Computed values

Rb2YGaBr6 in R-3 (on the lattice of Rb2ScGaBr6) was studied in DFT (PBEsol), where its calculated band gap equals 2.66 eV.
Within r2SCAN meta-GGA, ScLa3O6 in R-3 is found to have a calculated band gap of 4.52 eV.